Calculated properties

Within r²SCAN+D3(BJ), AuLiCl2 in I-42d, no. 122 is found to have an energy of formation of -1.01 eV/atom.
Within GGA-PBEsol, ZrSc2N2 in R-3m, no. 166 is found to have an energy of formation of -1.66 eV/atom.
Within BEEF-vdW, IrCoNb2Zr2Si4 in C222, no. 21 is found to have an energy of formation of -0.49 eV/atom.
YScGeO5 in C2/c was studied in r²SCAN, where its energy of formation equals -3.11 eV/atom.
Within optB86b-vdW, GaIn4NSb4 in R3m, no. 160 (remark: doubtful: it includes the strain energy of another functional's geometry) is found to have an energy of formation of 0.14 eV/atom.
RhScSe in F-43m, no. 216 was studied in LDA, where its energy of formation equals -1.11 eV/atom.
BeCd4S5 in I-4m2, no. 119 was studied in SevenNet-l3i5 (machine-learned potential), where its energy of formation equals -0.67 eV/atom.
AgYBaS3 in Cmcm, no. 63 was studied in PET-OMAD-S (machine-learned potential), where its energy of formation equals -1.70 eV/atom.
SnTaZrSe6 in P3m1, no. 156 was studied in SOGGA (remark: doubtful: it includes the strain energy of another functional's geometry), where its energy of formation equals -0.78 eV/atom.
NiCoLaCa in Amm2, no. 38 was studied in PET-OMat-S (machine-learned potential), where its energy of formation equals -0.09 eV/atom.
Within LDA, PbBi2O4 in R-3m is found to have an energy of formation of -1.35 eV/atom.
IrTi5 in Cmmm, no. 65 was studied in MACE-MPA-0 (machine-learned potential), where its energy of formation equals -0.36 eV/atom.
Within HSE06, Sn2SrBa3S8 in C2, no. 5 is found to have an energy of formation of -1.59 eV/atom.
Cu3CsO2 in P-3m1, no. 164 was studied in GGA-PBEsol, where its energy of formation equals -0.74 eV/atom.
Within rev-vdW-DF2, SnCdPb3Te5 in R3m, no. 160 is found to have an energy of formation of -0.44 eV/atom.
Within r²SCAN, Al4Ga3P6Sb in R3m, no. 160 is found to have an energy of formation of -0.56 eV/atom.
CuAuSrSi2 in I-4m2, no. 119 was studied in MS2 (remark: doubtful: it includes the strain energy of another functional's geometry), where its energy of formation equals -0.33 eV/atom.
Within r²SCAN, Ge4Te7Se in P3m1, no. 156 is found to have an energy of formation of 0.07 eV/atom.
Within MACE-MPA-0 (machine-learned potential), WMoSiGe3 in Cm is found to have an energy of formation of -0.13 eV/atom.
PdIr in P4/mmm, no. 123 was studied in RPA@r²SCAN, where its energy of formation equals 0.18 eV/atom.
K4SeS3 in P3m1, no. 156 was studied in r²SCAN+D3(BJ), where its energy of formation equals -1.17 eV/atom.
Within MACE-MPA-0 (machine-learned potential), Cu2Ir2WMo3 in C222, no. 21 is found to have an energy of formation of 0.03 eV/atom.
Within LDA, NbGa in Cmcm is found to have an energy of formation of -0.40 eV/atom.
HfInNaF6 in P312, no. 149 was studied in GGA-PBEsol, where its energy of formation equals -3.07 eV/atom.